First-principles data

When the SiTe<sub>3</sub> (001) surface (Pnma) (top layer 2 Te (out of SiTe<sub>3</sub>), then SiTe (out of SiTe<sub>3</sub>) and SiTe<sub>3</sub>) is calculated with r2SCAN+rVV10, the outer atoms move out from slab middle (Te) is 0.51 Å.
When the (110) surface of Bi4Si3O12 (I-43d) (ending in half a plane of O over half a plane of Bi, half a plane of O, Si, 2 O, Bi, O, O, Si, O, O, Bi, 2 O, Si and 2 O) is calculated with r²SCAN, the outer atoms move out from slab middle (O) is -0.29 Å.
We ran r2SCAN+rVV10 on the (010) surface of VSe5 (Cmcm) (ending in 2 Se over Se) and found that its outer atoms move out from slab middle (Se) is 0.00 Å.
We ran r2SCAN+rVV10 on the rock salt tin selenide (111) surface (top layer a half-occupied layer of Sn, then Se) and found that its outer atoms move out from slab middle (Sn) is -0.28 Å.
We ran r2SCAN+rVV10 on the (001) face of calcium arsenide (Ca<sub>2</sub>As) (I4/mmm) (top layer Ca, then As) and found that its outer atoms move out from slab middle (Ca) is -0.08 Å.
We ran r²SCAN on the (101) face of lanthanum ruthenium aluminum boride (LaRu<sub>2</sub>Al<sub>2</sub>B) (P4/mmm) (top layer a half-occupied layer of RuB, then Al) and found that its outer atoms move out from slab middle (Ru) is -0.21 Å and its outer atoms move out from slab middle (B) is -0.07 Å.
We ran r2SCAN+rVV10 on the (010) face of magnesium mercury telluride (Mg<sub>2</sub>HgTe<sub>3</sub>) (Cc) (top layer MgHgTe<sub>2</sub>, then Mg<sub>2</sub>Te<sub>2</sub>) and found that its outer atoms move out from slab middle (Te) is 0.21 Å, its outer atoms move out from slab middle (Hg) is -0.61 Å and its outer atoms move out from slab middle (Mg) is -0.58 Å.
When the (0001) face of chromium niobium sulfide (CrNb<sub>4</sub>S<sub>8</sub>) (P6<sub>3</sub>/mmc) (top layer a half-occupied layer of Cr, then 4 S) is calculated with r²SCAN, the outer atoms move out from slab middle (Cr) is -0.15 Å.
When the matlockite-type calcium fluorochloride (103) surface (top layer CaCl, then F) is calculated with r²SCAN, the outer atoms move out from slab middle (Cl) is 0.15 Å and the outer atoms move out from slab middle (Ca) is -0.35 Å.
We ran r²SCAN on the orthorhombic lanthanum rhodate (100) surface (top layer 2 O, then La) and found that its outer atoms move out from slab middle (O) is -0.17 Å.
We ran r²SCAN on the (100) surface of AgB2S4O16 (P-1) (ending in O over SO2) and found that its outer atoms move out from slab middle (O) is -0.05 Å.
When the GeB<sub>3</sub> (110) surface (Imma) (top layer B, then 2 B) is calculated with r²SCAN, the outer atoms move out from slab middle (B) is -0.18 Å.